Calculated properties

Q: What does DD-r2SCAN give for the O vacancy in wurtzite beryllium oxide (total magnetic moment 0 μB for q = -2 and 1 μB for q = -3) (remark: one charge is never the lowest (negative U))?
A: The ΔQ in the one-dimensional configuration coordinate diagram (-2/-3) is 2.62 amu^½ Å and the largest atomic displacement between the -2 and -3 charge states is 0.63 Å.

Task: estimate the HSE result for O_As near the Al<sub>2</sub>O<sub>3</sub>/As-terminated In<sub>0.5</sub>Ga<sub>0.5</sub>As(001) interface (9.4 Å into the In0.5Ga0.5As from interface 2, the lower As-terminated (001) face of In0.5Ga0.5As against Al2O3, at a site bonded to 2 Ga + 2 In) (remark: one site in one model; one charge is only metastable; this method missed its lab check; includes rebonding).
Answer: ΔQ = (Σ m<sub>i</sub> ΔR_i²)^½ between charge states 0 and -1 12.6 amu^½ Å

Task: estimate the HSE06+D3(BJ) result for the S_O substitutional defect near the interface of amorphous HfO<sub>2</sub> on 1L WS<sub>2</sub> (0.7 Å from interface 1 in a-HfO<sub>2</sub>, coordinated by 2 Hf) (remark: one site in one model; not converged with the cell's size; this method missed its lab check; includes rebonding).
Answer: ΔQ = (Σ m<sub>i</sub> ΔR_i²)^½ between charge states +2 and 0 20.4 amu^½ Å

Task: estimate the HSE result for the complex formed by Mn incorporated on the Ga sublattice and S incorporated on the N sublattice in alpha-gallium nitride (total magnetic moment 4 μB for q = +1 and 5 μB for q = 0, metastable configuration at q = +1).
Answer: ΔQ in the one-dimensional configuration coordinate diagram (+1/0) 1.58 amu^½ Å and largest atomic displacement between the +1 and 0 charge states 0.17 Å

Q: What does DD-r2SCAN give for the Ca vacancy in calcium fluoride [Fm-3m] (total magnetic moment 1 μB for q = -1 and 0 μB for q = -2)?
A: The ΔQ in the one-dimensional configuration coordinate diagram (-1/-2) is 6.28 amu^½ Å and the largest atomic displacement between the -1 and -2 charge states is 1.20 Å.

Q: What does HSE give for Sb incorporated on the Si sublattice in sinoite (disilicon dinitride oxide) (total magnetic moment 0 μB for q = -1 and 1 μB for q = -2) (remark: one charge is never the lowest (negative U); the same atoms are lower as another defect)?
A: The ΔQ in the one-dimensional configuration coordinate diagram (-1/-2) is 4.91 amu^½ Å and the largest atomic displacement between the -1 and -2 charge states is 0.58 Å.

Task: estimate the HSE result for the complex formed by a Pt substitutional and a Sb substitutional in diamond cubic silicon (total magnetic moment 1 μB for q = 0 and 0 μB for q = -1) (remark: the spin is unsure).
Answer: ΔQ in the one-dimensional configuration coordinate diagram (0/-1) 4.13 amu^½ Å and largest atomic displacement between the 0 and -1 charge states 0.21 Å

Task: estimate the HISS result for Ag incorporated on the Mg sublattice in B1 magnesium oxide (total magnetic moment 1 μB for q = 0 and 0 μB for q = -1).
Answer: ΔQ in the one-dimensional configuration coordinate diagram (0/-1) 1.49 amu^½ Å and largest atomic displacement between the 0 and -1 charge states 0.14 Å

Task: estimate the HISS result for the complex formed by Mg incorporated on the Si sublattice and Ti incorporated on the Si sublattice in 4H-silicon carbide (Si(k) and Si(k) sites, total magnetization 2 μ_B (q = 0) and 1 μ_B (q = -1)) (remark: the spin is unsure).
Answer: ΔQ in the one-dimensional configuration coordinate diagram (0/-1) 0.83 amu^½ Å and largest atomic displacement between the 0 and -1 charge states 0.08 Å

Q: What does DD-r2SCAN give for Zn on Y's site in cubic Y2O3 [Ia-3] (on the Y site with 6 O neighbours at a mean 2.28 Å, net spin 0 μB at charge -1 and 1 μB at charge -2) (remark: it has rearranged away from the named sites; one charge is never the lowest (negative U))?
A: The ΔQ in the one-dimensional configuration coordinate diagram (-1/-2) is 8.11 amu^½ Å and the largest atomic displacement between the -1 and -2 charge states is 0.93 Å.

Q: What does DD-r2SCAN give for the complex formed by P incorporated on the Si sublattice and the N vacancy in beta-silicon nitride (N sublattice position coordinated by 3 Si atoms, mean separation 1.74 Å, total spin magnetization 0 μB (charge state -2), 1 μB (charge state -3)) (remark: it has rearranged away from the named sites)?
A: The ΔQ in the one-dimensional configuration coordinate diagram (-2/-3) is 4.48 amu^½ Å and the largest atomic displacement between the -2 and -3 charge states is 0.59 Å.

Q: What does HSE give for interstitial H near SiO<sub>2</sub> on polar Al<sub>0.25</sub>Ga<sub>0.75</sub>N faces (2.4 Å into the amorphous SiO2 from interface 1, the metal face, (0001), of Al0.25Ga0.75N against SiO2, bonded to 1 O at charge +1, bonded to 1 Al + 1 Si at charge -1) (remark: one site in one model; its depth differs with its charge; this method missed its lab check; includes rebonding)?
A: The ΔQ = (Σ m<sub>i</sub> ΔR_i²)^½ between charge states +1 and -1 is 19.4 amu^½ Å.

Q: What does r²SCAN give for Ag incorporated on the Ga sublattice in zinc-blende gallium arsenide (total magnetic moment 1 μB for q = -1 and 0 μB for q = -2)?
A: The ΔQ in the one-dimensional configuration coordinate diagram (-1/-2) is 1.81 amu^½ Å and the largest atomic displacement between the -1 and -2 charge states is 0.06 Å.

Q: What does HSE give for the complex formed by Li incorporated on the Ga sublattice and H in an interstitial position in monoclinic gallium oxide (Ga sublattice position coordinated by 4 O atoms, mean separation 1.84 Å, total spin magnetization 2 μB (charge state +1), 1 μB (charge state 0))?
A: The ΔQ in the one-dimensional configuration coordinate diagram (+1/0) is 2.34 amu^½ Å and the largest atomic displacement between the +1 and 0 charge states is 0.24 Å.

Task: estimate the HSE result for Ag on Zr's site in monoclinic ZrO2 [P21/c] (net spin 1 μB at charge +2 and 0 μB at charge +1, in a metastable form at charge +1) (remark: the same atoms are lower as another defect).
Answer: ΔQ in the one-dimensional configuration coordinate diagram (+2/+1) 2.36 amu^½ Å and largest atomic displacement between the +2 and +1 charge states 0.13 Å

Task: estimate the DD-r2SCAN result for N on O's site next to Si on Ga's site in InGaZnO4 [P2/m] (with its cations ordered, on the O site with 2 Ga + 2 Zn neighbours at a mean 2.03 Å, net spin 1 μB at charge +1 and 0 μB at charge 0).
Answer: ΔQ in the one-dimensional configuration coordinate diagram (+1/0) 3.97 amu^½ Å and largest atomic displacement between the +1 and 0 charge states 0.34 Å

Task: estimate the HSE result for La incorporated on the Hf sublattice in hafnium oxide [Pca2<sub>1</sub>] (total magnetic moment 1 μB for q = 0 and 0 μB for q = -1) (remark: the same atoms are lower as another defect).
Answer: ΔQ in the one-dimensional configuration coordinate diagram (0/-1) 3.23 amu^½ Å and largest atomic displacement between the 0 and -1 charge states 0.23 Å

Q: What does r²SCAN give for W on Hf's site next to interstitial H in HfZrO4 [Pc] (net spin 1 μB at charge 0 and 2 μB at charge -1, in a metastable form at charge 0)?
A: The ΔQ in the one-dimensional configuration coordinate diagram (0/-1) is 2.19 amu^½ Å and the largest atomic displacement between the 0 and -1 charge states is 0.13 Å.

Q: What does HISS give for the complex formed by Ca incorporated on the Al sublattice and the N vacancy in wurtzite aluminum nitride (total magnetic moment 1 μB for q = +1 and 0 μB for q = 0)?
A: The ΔQ in the one-dimensional configuration coordinate diagram (+1/0) is 3.46 amu^½ Å and the largest atomic displacement between the +1 and 0 charge states is 0.54 Å.

Task: estimate the HSE result for W substituting for In near the a-HfO<sub>2</sub>/a-In<sub>3</sub>GaZn<sub>2</sub>O<sub>8</sub> interface (0.7 Å from interface 2 in a-In<sub>3</sub>GaZn<sub>2</sub>O<sub>8</sub>, coordinated by 6 O) (remark: one site in one model; one charge is only metastable; the glass itself may hold the carrier; includes a wider rearrangement of the stack; not converged with the cell's size; includes rebonding).
Answer: ΔQ = (Σ m<sub>i</sub> ΔR_i²)^½ between charge states +3 and +1 21.5 amu^½ Å

Q: What does HISS give for Ga on Al's site next to interstitial H in alpha-Al2O3 [R-3c] (net spin 0 μB at charge +1 and 1 μB at charge 0, in a metastable form at charge +1) (remark: one charge is never the lowest (negative U))?
A: The ΔQ in the one-dimensional configuration coordinate diagram (+1/0) is 2.20 amu^½ Å and the largest atomic displacement between the +1 and 0 charge states is 1.03 Å.

Task: estimate the r²SCAN result for Tc on Ge's site in rutile GeO2 [P42/mnm] (net spin 3 μB at charge 0 and 2 μB at charge -1) (remark: one charge would lose its carrier to a band).
Answer: ΔQ in the one-dimensional configuration coordinate diagram (0/-1) 0.76 amu^½ Å and largest atomic displacement between the 0 and -1 charge states 0.04 Å

Task: estimate the DD-r2SCAN result for Ru on Zn's site in wurtzite ZnO [P63mc] (net spin 0 μB at charge +2 and 1 μB at charge +1, in a metastable form at charge +1).
Answer: ΔQ in the one-dimensional configuration coordinate diagram (+2/+1) 2.38 amu^½ Å and largest atomic displacement between the +2 and +1 charge states 0.20 Å

Task: estimate the HSE result for Zn substituting for Al near the a-Al<sub>2</sub>O<sub>3</sub>/a-In<sub>3</sub>GaZn<sub>2</sub>O<sub>8</sub> interface (0.3 Å from interface 1 in a-In<sub>3</sub>GaZn<sub>2</sub>O<sub>8</sub>, coordinated by 5 O) (remark: one site in one model; involves a charge at which the stack's own anions bond to each other; not converged with the cell's size; this method missed its lab check; includes rebonding).
Answer: ΔQ = (Σ m<sub>i</sub> ΔR_i²)^½ between charge states +1 and -1 16.7 amu^½ Å